DFT results

Compound, Symmetry, Theory, net magnetic moment μ [Bohr magnetons per atom]
Hf3Cd2N2, P63/mmc, r²SCAN, 0.00